{"formula": "a-O0.6364La0.1818Hf0.1818", "case": "O vacancy (V(O)), site-to-site average", "xc": "HSE06 hybrid DFT", "remark": "this method missed its lab check; a learned potential made the glass; only 2 of 6 sites gave a value", "E_vert(0→-1) referenced to the valence band maximum [eV]": 5.19, "energy separation from the vertical 0 → -1 level up to the conduction band edge [eV]": 0.18}